First-principles data

MACE-MPA-0 (machine-learned potential) gives BaPbZr$_{2}$O$_{6}$ (space group Pmm2) a bulk modulus of 137 GPa.

PET-OMAD-S (machine-learned potential) predicts that RuAgO$_{3}$ (space group Fd$\bar{3}$m) (under uniaxial strain of +0.5% in the [111] direction) has an E$_{strained}$ − E$_{unstrained}$ of 0.179 meV/atom and a longitudinal stress in uniaxial tension (+) or compression (−) of 0.954 GPa.

SCAN gives GeC (space group F$\bar{4}$3m) (at the lattice parameters of SiC) an electron effective mass of 0.30 m_0.

r²SCAN gives a sheet of HfTiSe2Te2 (+1.5% uniaxial strain along a shortest lattice vector) (remark: doubtful) a DOS within ~0.2 eV of E$_{F}$ of 0.209 states/eV per atom.

r²SCAN gives ordered Ge$_{0.75}$Si$_{0.25}$O$_{2}$ (space group Cmmm) (under biaxial strain of +1% in the (001) plane) an electron effective mass of 0.31 m_0.

HSE06@PBE predicts that GeZr$_{2}$O$_{6}$ (space group Immm) has a computed smallest valence-to-conduction band gap at the same k-point of 2.631 eV.

GGA-PBE gives Al$_{2}$GaNP$_{2}$ (space group P3m1) a formation energy of -0.45 eV/atom.

rev-vdW-DF2 gives BeGeF$_{4}$ (space group Pnma) (remark: doubtful) a hole conductivity effective mass (directional harmonic mean) of 3.491 m_0.